Q: What does r2SCAN on r2SCAN+rVV10 geometries give for a surface Mo atom (bonded to 10 Mo, and to P of the adsorbate; 0.1 Å above the adsorbate-free surface's top heavy atom) beside reacted PH3 (split into P (on Mo) and 3 × H (on Mo)) on pristine molybdenum (110) substrate (adsorption density 0.89 nm⁻²) (remark: other products may be lower)?
A: The Bader charge of Mo (ground state) is 0.14 e and the Bader charge of Mo (with the core hole, counting its charge) is -0.29 e.